With RPBE//rev-vdW-DF2, we obtain for the reaction TaCpN* → TaN* + (Cp)* on N-terminated ε-TaN(10-11) a reaction barrier measured from the adsorbed reactant of 2.93 eV.
With optB88-vdW//r²SCAN+rVV10, we obtain for the reaction O-H* + MoO2Cl2 → O-MoO2Cl* + HCl at a full inhibitor layer of (dimethylamino)trimethylsilane (bound by SiMe3(NMe2) + H* → SiC3H9* + C2H7N; 0.7 per nm²) on methylated amorphous SiO2 (a model of SiOCH), with 2.8 Si-CH3 and 1.4 OH per nm² (1.45 nm² cell) (remark: not checked against measurements; one patch of a glass that a learned potential made; the slab may have a lower form) an ETS relative to the separated reactants of 0.50 eV, a reaction barrier from the adsorbed state of 1.12 eV, a reaction energy with the products still adsorbed, referenced to the separated reactants of -0.09 eV and a reaction energy from the separated reactants to the separated products of 0.21 eV.
With r²SCAN + a Boltzmann size-effect model, we obtain for Cu2Cd Laves phase (P63/mmc) (averaged over orientations, single crystal with fully diffuse surfaces) (remark: not checked against measurements; its bulk resistivity comes from a calculation that missed its lab check) a ρ(295 K) of a square wire, w = h = 5 nm of 26.1 micro-ohm cm, a ρ(295 K) of a square wire, w = h = 10 nm of 16.6 micro-ohm cm, a ρ(295 K) of a square wire, w = h = 20 nm of 11.6 micro-ohm cm and a ρ(295 K) of a square wire, w = h = 50 nm of 8.70 micro-ohm cm.
Calculations on a surface O atom (bonded to 2 Ti; level with the surface's top heavy atom; one of 6 alike) of bare TiO2 rutile (110) surface with r²SCAN ΔSCF on r²SCAN+rVV10 geometries yield an EB(O 1s) (E_vac = 0, calibrated to one experimental line) of 535.33 eV, an oxygen 1s core-electron binding energy shift (ΔCEBE) from the same level in the substrate of -0.72 eV, an O 1s core-level shift excluding final-state screening, relative to the same line of the substrate of -0.78 eV and a relaxation contribution to the O 1s chemical shift with respect to the substrate peak of 0.06 eV.
With CCSD(T)//ωB97X-D3(BJ), we obtain for the gas-phase dissociative ionization e⁻ + SnH(OMe) → SnH + OCH3⁺ (rearranged) + 2 e⁻ (remark: not checked against measurements) a thermodynamic threshold (T = 0 K) of 10.48 eV.
Calculations on the etch step (*Ge)GeF3 + HF(g) → *GeH + GeF4(g) (HF breaking the last Ge-Ge back bond; once the site has reacted with 2 F2) on (2×1) Ge(100) with one fluorine atom chemisorbed on each atom of the surface dimers (1.28 nm² cell) with r²SCAN+rVV10 (remark: its k-points omit Γ, so the gap may be too wide) yield an energy of the highest occupied state of the initial slab, referenced to vacuum of -7.50 eV and a pre-reaction lowest unoccupied energy level of the slab with respect to vacuum of -6.06 eV.
With RPBE-D3//r²SCAN+rVV10, we obtain for W(CO)6 adsorbed on Si(100)-(2×1), with one Cl on each dimer atom (coverage 0.85 per nm², intact) (remark: not checked against measurements) a ΔE_ads (negative means binding) of -0.15 eV.
Calculations on gaseous SiMe3(OiPr) (name: isopropoxytrimethylsilane) with r²SCAN-D4//ωB97X-D3(BJ) (remark: not checked against measurements) yield a vertical ionization potential of 8.99 eV and an adiabatic ionization potential of 8.72 eV.